Relaxed structures from a DFT study of the reaction SiH3N(CH3)2* → SiH2N(CH3)2* + H* on Si-terminated IrSi(011) (axes b < a < c) precovered with 7.6 Cl per nm²

They can include metastable forms and reference structures, such as a clean host or a free molecule. Learned potentials proposed many of the starting structures, and made any amorphous part.

A slab (Cl12Ir48Si48), relaxed in rev-vdW-DF2 with the first 48 atoms held:
108
Lattice="13.176 0 0 -5.5698 11.9409 0 0 0 27.5" pbc="T T F"
Si 6.923 2.416 6
Si -0.296 2.818 6
Si 2.237 5.401 6
Si 8.194 5.803 6
Si -2.449 8.386 6
Si 3.507 8.788 6
Si 6.04 11.371 6
Si -1.179 11.774 6
Ir 0.398 0.6 6.788
Ir 4.62 2.107 6.788
Ir 8.888 3.585 6.788
Ir -0.066 5.092 6.788
Ir 4.201 6.571 6.788
Ir 8.423 8.078 6.788
Ir -0.485 9.556 6.788
Ir 3.737 11.063 6.788
Ir 6.696 0.194 7.05
Ir 10.963 1.672 7.05
Ir 2.009 3.179 7.05
Ir 6.277 4.657 7.05
Ir -2.677 6.164 7.05
Ir 1.59 7.643 7.05
Ir 5.812 9.15 7.05
Ir -3.096 10.628 7.05
Si 2.703 0.961 7.837
Si 8.66 1.364 7.837
Si 11.193 3.947 7.837
Si 3.973 4.349 7.837
Si 6.506 6.932 7.837
Si -0.713 7.334 7.837
Si 1.82 9.917 7.837
Si 7.777 10.319 7.837
Si 12.434 0.724 8.916
Si 5.215 1.126 8.916
Si 7.747 3.709 8.916
Si 0.528 4.111 8.916
Si 3.061 6.694 8.916
Si 9.018 7.096 8.916
Si -1.625 9.68 8.916
Si 4.331 10.082 8.916
Ir 10.131 0.415 9.704
Ir 1.222 1.894 9.704
Ir 5.444 3.401 9.704
Ir 9.712 4.879 9.704
Ir 0.758 6.386 9.704
Ir 5.025 7.864 9.704
Ir -3.929 9.371 9.704
Ir 0.339 10.849 9.704
Ir 7.528 1.52 9.889
Ir 6.638 10.463 9.91
Ir -2.258 11.937 9.886
Ir -1.377 2.992 9.966
Ir 2.846 4.501 9.969
Ir 7.108 5.956 9.955
Ir -1.841 7.478 9.954
Ir 2.43 8.951 9.966
Si 2.602 11.261 10.745
Si -4.566 11.615 10.733
Si 3.508 2.284 10.754
Si 9.496 2.656 10.797
Si -1.164 5.277 10.782
Si 4.835 5.637 10.792
Si 7.326 8.246 10.774
Si 0.166 8.621 10.759
Si 0.161 2.145 11.829
Si 8.635 5.119 11.837
Si 6.122 2.575 11.873
Si 1.454 5.572 11.851
Si 3.96 8.179 11.853
Si -3.265 8.515 11.866
Si -0.736 11.12 11.897
Si 5.216 11.477 11.873
Ir 6.837 0.359 12.521
Ir -3.057 10.824 12.473
Ir 11.051 1.82 12.588
Ir 2.116 3.336 12.605
Ir -2.574 6.283 12.591
Ir 5.995 9.299 12.562
Ir 6.381 4.834 12.688
Ir 1.685 7.846 12.695
Ir -0.996 8.858 12.725
Ir 4.2 1.398 12.768
Ir 3.289 10.369 12.773
Ir 8.454 2.901 12.9
Ir -0.488 4.413 12.859
Ir 3.762 5.896 12.874
Ir 8.02 7.414 12.926
Ir 7.564 11.871 12.854
Si 5.711 7.111 13.432
Si 0.939 10.076 13.601
Si 8.961 0.659 13.697
Si 1.995 0.952 13.665
Si 4.341 3.648 13.688
Si 10.47 3.966 13.72
Si -0.34 6.7 13.66
Si 8.242 9.702 13.692
Cl 11.863 0.829 14.723
Cl 0.911 3.653 14.736
Cl 9.416 6.653 14.746
Cl 7.231 3.867 14.801
Cl 2.602 7.012 14.819
Cl 0.651 10.277 15.636
Cl 2.251 0.82 15.711
Cl -0.504 6.821 15.718
Cl 8.857 0.603 15.763
Cl 4.229 3.676 15.759
Cl 10.568 3.856 15.787
Cl 8.306 9.677 15.761
